Computed values

Crystal	Symmetry	Theory	V/N [Å³/atom]
Al3 In1 N4	P-43m	optB88-vdW	11.9
Ga3AsP2	Cc	PBEsol	20.9